First-principles data

A Zn atom (bonded to 4 O; 3.39 Å from the defect) at an O vacancy holding one H (charge +1; as H on metal; the missing O was bonded to 3 In; nearest metals In at 1.9 Å, In at 2.1 Å, In at 2.1 Å, Zn at 3.2 Å and Zn at 3.4 Å) in low-density a-InGaZnO4 (ρ = 4.75 g/cm³) was studied in LAK on r2SCAN geometries (remark: such values missed their lab check; a learned potential made the glass), where its zinc-67 quadrupolar coupling C_Q equals -5.8 MHz.
Within LAK on r2SCAN geometries, a Zn atom (bonded to 4 O; 3.18 Å from the defect) at interstitial H (charge -1; as a hydroxyl; nearest metals Zn at 2.4 Å, In at 2.5 Å, Zn at 2.6 Å, In at 2.6 Å and Zn at 2.8 Å) in amorphous InZnO_x (In/Zn = 1/3) (remark: such values missed their lab check; a learned potential made the glass; metals trap two of the electrons, and in HSE06 such forms are almost never as stable as charge +1; includes a lasting rearrangement of the glass) is found to have a zinc-67 quadrupolar coupling C_Q of 10.2 MHz.
A Zn atom (bonded to 4 O; 3.38 Å from the defect) at an O vacancy holding one H (charge -1; as H on metal; the missing O was bonded to 1 Ga and 2 Zn; nearest metals Zn at 1.6 Å, Zn at 1.7 Å, Zn at 2.1 Å, Zn at 2.2 Å and Zn at 3.3 Å) in a-In–Ga–Zn–O with cation ratio In:Ga:Zn = 1:1:4 was studied in LAK on r2SCAN geometries (remark: such values missed their lab check; a learned potential made the glass; it may ionize in a larger cell; metals trap two of the electrons, and in HSE06 such forms are almost never as stable as charge +1; includes a lasting rearrangement of the glass), where its zinc-67 quadrupolar coupling C_Q equals 18.6 MHz.
A Zn atom (bonded to 4 O; 2.50 Å from the defect) at interstitial H (charge -1; as a hydroxyl; nearest metals Ga at 2.4 Å, Zn at 2.5 Å, Zn at 2.5 Å, Zn at 2.6 Å and Zn at 3.0 Å) in amorphous Ga-Zn oxide (Ga:Zn = 1:5) was studied in LAK on r2SCAN geometries (remark: such values missed their lab check; a learned potential made the glass; it may ionize in a larger cell; metals trap two of the electrons, and in HSE06 such forms are almost never as stable as charge +1; includes a lasting rearrangement of the glass), where its zinc-67 quadrupolar coupling C_Q equals -15.2 MHz.
Within r2SCAN, a Zn atom (bonded to 4 O; 3.69 Å from the defect) at an O vacancy (charge +2; the missing O was bonded to 2 Ga and 1 Zn; nearest metals Zn at 2.2 Å, Ga at 2.3 Å, Ga at 2.3 Å, Ga at 3.0 Å and Ga at 3.2 Å) in a-In–Ga–Zn–O with cation ratio In:Ga:Zn = 1:2:1 (remark: such values missed their lab check; a learned potential made the glass; the sign means little, as η is near 1) is found to have a zinc-67 quadrupolar coupling C_Q of 23.1 MHz and a quadrupolar asymmetry of 0.90.